First-principles data

MgPb2S2Se [P3m1], (11-20) surface, 4.1 Å film | r2SCAN | surface energy: 0.21 J/m²
hexagonal Sn3AuCa3Ge2 [P-62m], (10-10)-oriented surface, 13.0 Å film | HSE06 (remark: doubtful: it includes the strain energy of another functional's geometry) | surface energy: 0.54 J/m²
orthorhombic VIn2O5 [Cmcm], (001)-oriented surface, 15.4 Å film | r2SCAN | surface energy: 0.79 J/m²
orthorhombic cadmium(II) telluride [Pnma], (110)-oriented surface, 7.9 Å film | PBEsol | surface energy: 0.24 J/m²
monoclinic copper diphosphide [P21/c], (001)-oriented surface, 6.9 Å film | r2SCAN | surface energy: 1.36 J/m²
tetragonal Ga10PdSr2 [I4/mmm], (101)-oriented surface, 8.6 Å film | r2SCAN | surface energy: 0.90 J/m²
orthorhombic InHg2CsSe4 [I222], (010)-oriented surface, 12.6 Å film | PBEsol | surface energy: 0.11 J/m²
monoclinic Zn6S5Se [C2], (100)-oriented surface, 17.2 Å film | PBEsol | surface energy: 0.53 J/m²
Ba3Ca [P4/mmm], (110) surface, 6.8 Å film | HSE06 (remark: doubtful: it includes the strain energy of another functional's geometry) | surface energy: 0.32 J/m²
monoclinic AlAg2 [P21/m], (010)-oriented surface, 7.5 Å film | EAM (force field) | surface energy: 1.11 J/m²
tetragonal WAs [I41md], (110)-oriented surface, 7.1 Å film | r2SCAN+rVV10 (remark: doubtful: it includes the strain energy of another functional's geometry) | surface energy: 1.68 J/m²
monoclinic SnZnPSb [Cc], (010)-oriented surface, 8.4 Å film | PET-OMat-S (machine-learned potential) | surface energy: 0.49 J/m²